gaseous AlMe2F, name: fluorodimethylaluminium / ωB97X-D3(BJ) / q_Hirshfeld(Al): 0.66 e / Hirshfeld partial charge on each Me ligand: -0.17 e / q_Hirshfeld(F): -0.31 e